Simulation summary

With optB86b-vdW, we obtain for hexagonal Zr-Ru-Sn compound ZrRuSn in P-62m a volume of 18.6 Å³/atom.